Calculated properties

Formula & Space group & Case & Functional & Remark & Result \\
\hline
MnPtCu$_{2}$ & I4/mmm & - & DFT-PBEsol & - & polycrystalline longitudinal sound velocity 4.742 km s⁻¹; transverse sound velocity v$_{t}$ of the polycrystalline aggregate 2.385 km s⁻¹; θ$_{D}$ from the mean sound velocity 340.4 K \\
ErMn$_{2}$Ge$_{2}$ (100) & I4/mmm & 7.8 Å film & PET-OMat-S (machine-learned potential) & - & specific surface energy 1.62 J m⁻² \\
GaAl$_{3}$P$_{2}$Sb$_{2}$ & Cm & Ge-on-Sb substitution (Ge$_{\mathrm{Sb}}$) (site 2 of 2), 1 in 12 & DFT-HSE06 & doubtful: it includes the strain energy of another functional's geometry & substitutional energy 1.09 eV \\
LaMnTiGe2 & I-4m2 & - & PBEsol+DMFT & - & maximum PM-phase persistent d-shell moment 2.250 Bohr magnetons; largest instantaneous d-shell magnetic moment 2.860 Bohr magnetons \\